{"compound": "Ru2Al3", "space_group": "I4/mmm", "system": "neutral Al vacancy (next to 9 Al and 5 Ru), 25-atom cell", "method": "LAK", "density of states within about 0.4 eV of the Fermi level [states/eV per atom]": 0.399}